r2SCAN meta-GGA predicts that KGdTe2 (R-3m) has a compression modulus of 29 GPa.

r2SCAN meta-GGA predicts that D022 MoNi3 (I4/mmm) has a compression modulus of 256 GPa.

r2SCAN+rVV10 gives Cs3LaV2O8 (P-3m1) a compression modulus of 46 GPa.

DFT (PBE) gives Pt5P2 (C2/c) a compression modulus of 155 GPa.